Simulation summary

## AlN [F-43m]
r2SCAN meta-GGA results
total magnetic moment per atom: 0.00 μB/atom

## monoclinic ordered GeSe0.5S0.5 [P21/m, No. 11]
r2SCAN+rVV10 results
total magnetic moment per atom: 0.00 μB/atom

## (213)-oriented tetragonal Al4SiC4 surface [I-42m, No. 121]
r2SCAN meta-GGA results
remark: may be polar
γ_surf: 1.99 J/m²

## monoclinic PtGaGeSe6 [Cm, No. 8]
r2SCAN+D4 results
bulk modulus K: 49 GPa

## rhombohedral MnGeTe2 [R-3m, No. 166]
r2SCAN meta-GGA results
average volume per atom: 25.9 Å3/atom

## tetragonal Ag4PbMg13In2Te20 [I-4, No. 82]
r2SCAN+rVV10 results
average volume per atom: 33.5 Å3/atom

## monoclinic La17GdO24Cl6 [P2/m, No. 10]
r2SCAN meta-GGA results
remark: without LO-TO splitting
ω_max(Γ): 605 cm-1

## (031)-oriented orthorhombic Ni3B surface [Pnma, No. 62], non-spin-polarized
r2SCAN+rVV10 results
γ_surf: 2.85 J/m²